α-quartz SiO2 (#154), (H_i–C_Si) defect complex, charge 0, spin 1/2, about C1 symmetry, nucleus: Si with 4 O at 1.60 to 1.61 Å, 2.93 Å from the atom with the most spin by PBEsol on HSE06 geometries (remark: this charge is never the stable one; the isotropic part lacks core polarization) → ²⁹Si a_iso -18.7 MHz, anisotropic ²⁹Si hyperfine constant b (A∥ = a + 2b) -2.54 MHz